Task: estimate the hybrid DFT (HSE06) result for a SnAuNiSb(112̄0) slab in P3m1 (10.3 Å slab).
Answer: vacuum work function 4.63 eV

Task: estimate the TASK result for substitutional cadmium on the aluminum site (site 1 of 3) in ordered Ga₀.₂₅Al₀.₇₅Sb in Cc (sublattice concentration 1/12).
Answer: calculated largest spacing between adjacent energy levels near the Fermi level 1.612 eV and calculated electronic gap between occupied and empty levels 0.000 eV

Q: What does DFT (r2SCAN) give for a substitutional nickel atom (site 1 of 3) in open-framework Si (Si24) in Cmcm (sublattice concentration 1/36)?
A: The lattice constant a is 3.776 angstrom, the b is 10.74 angstrom, the lattice parameter c is 12.71 angstrom, the ⟨d⟩ from the doped site to its 4 NNs is 2.271 angstrom and the relative change in volume per atom is -0.986 %.

Task: estimate the DFT (r2SCAN) result for InZr₃C in Pm3̄m.
Answer: electronic density of states near the Fermi level (within about 0.4 eV) 0.507 states/eV per atom

Task: estimate the DFT (PBEsol) result for substitutional chromium on the vanadium site in V₂MgO₄ in I4₁/amd (sublattice concentration 1/8) (remark: doubtful: the cell isn't fully relaxed).
Answer: electronic density of states near the Fermi level (within about 0.4 eV) 0.622 states/eV per atom, DOS spin polarization near EF -4.43 %, net spin magnetization integrated over the cell 1.048 Bohr magnetons and largest single-site spin moment (m_max) 2.381 Bohr magnetons

Q: What does DFT (r2SCAN) give for Ga₃Al₃AuLa in P4mm?
A: The calculated band gap is 0.00 eV.

Q: What does rev-vdW-DF2 give for an AuRu₂Y₃(110) slab in P4/mmm (12.0 Å slab) (remark: doubtful: it includes the strain energy of another functional's geometry)?
A: The γ_surf is 1.56 J/m^2.

Task: estimate the HISS result for a Ga₃In₂P₄As(100) slab in Imm2 (8.0 Å slab).
Answer: calculated band gap 1.97 eV

Q: What does hybrid DFT (HSE06) give for Co substituting for Si in NiSi2 in Fm-3m (1 in 32)?
A: The electronic density of states near the Fermi level (within about 0.4 eV) is 0.195 states/eV per atom.

Task: estimate the DFT (PBEsol) result for substitutional lead on the silver site (site 3 of 4) in AlAg₇ in Pmmm (sublattice concentration 1/28).
Answer: electronic density of states near the Fermi level (within about 0.4 eV) 0.277 states/eV per atom

Task: estimate the hybrid DFT (HSE06) result for AuPdTi₂Zr₂ in I4̄m2.
Answer: formation energy -0.43 eV per atom

Task: estimate the hybrid DFT (HSE06) result for substitutional zirconium on the tungsten site (site 1 of 2) in MoW₂TaP₄ in P3m1 (sublattice concentration 1/8).
Answer: electronic density of states near the Fermi level (within about 0.4 eV) 0.315 states/eV per atom